When orthorhombic Cd$_{4}$SSe$_{2}$Te in No. 38 is calculated with GGA-PBEsol, the V/N is 28.7 Å³/atom.

When monoclinic Mg$_{2}$CdHgZnS$_{5}$ in No. 8 is calculated with PBE0+SOC, the V/N is 23.1 Å³/atom.